DFT results

KSi₆O₂N₇ (Cm, monoclinic) by hybrid DFT (HSE06) -> volume 11.9 Å³ per atom
ScAuAl₂ (Cmcm, orthorhombic) by DFT (r2SCAN) -> volume 17.8 Å³ per atom
SrLa₄Zn₅ (P4/mmm, tetragonal) by r²SCAN+rVV10 -> energy of formation -0.29 eV per atom
Ag₄HgGe₂S₇ (Cc, monoclinic) by hybrid DFT (HSE06) -> energy of formation -0.32 eV per atom
Ti3TaC4 (Cmmm) by r²SCAN, from the Fermi surface -> mean plasma frequency 5.30 eV
LaAsP₄ (P2₁/m, monoclinic) by r²SCAN+rVV10 -> net moment 0.00 μB per atom
NaCa₃MgFeSi₄O₁₄ (P1, triclinic) by r²SCAN+U, with HSE06's ε∞ -> static permittivity 10.5
Y₄Hf₃O₁₂ (P-1, triclinic) by DFT (r2SCAN) -> lattice thermal conductivity in its best direction at 300 K by the Boltzmann equation in r2SCAN 7.71 W/(m K)
HfTaRe (Imma, orthorhombic) by r²SCAN, from the optical spectrum -> plasma energy of the free electrons 4.25 eV
HgGa₄Sb₄Te (Cm, monoclinic), temperature: 300 by Boltzmann equation in r²SCAN+rVV10 -> mean lattice thermal conductivity at 300 K by the Boltzmann equation in r2SCAN 2.95 W/(m K), lattice thermal conductivity in its worst direction at 300 K by the Boltzmann equation in r2SCAN 2.16 W/(m K), ratio of the best direction's lattice thermal conductivity to the worst's at 300 K by the Boltzmann equation in r2SCAN 1.93, mean width of the phonons, as a share of their frequency, at 300 K by the Boltzmann equation in r2SCAN 1.37 %, share of the lattice thermal conductivity that is tunnelling between modes at 300 K by the Boltzmann equation in r2SCAN 2.91 %
Zn2Ge3O8 (P63mc) by r²SCAN+U -> energy of formation -1.83 eV per atom
Mg₃Ge₉B₃₆C (R3m, rhombohedral) by DFT (PBEsol) -> energy of formation -0.07 eV per atom
Sr2RuTaO6 (P4/mmm) by DFT (r2SCAN) -> energy of formation -2.72 eV per atom
B2 LiAl by G0W0@r²SCAN -> lifetime of electrons at 2 eV by G0W0 10.1 fs, inelastic mean free path of electrons at 2 eV by G0W0 11.0 nm, inelastic mean free path of electrons at 5 eV by G0W0 2.5 nm, lifetime of holes at 2 eV by G0W0 9.1 fs, inelastic mean free path of holes at 2 eV by G0W0 8.8 nm
pirquitasite (Ag₂ZnSnS₄) (I-4, tetragonal) by hybrid DFT (HSE06) -> calculated band gap 1.64 eV
CaNi₂Ge₂ (I4/mmm, tetragonal) by a learned potential, Reuss's bound at 300 K, on a structure that the potential relaxed and DFT didn't -> Reuss bulk modulus at 300 K by a learned potential 89.4 GPa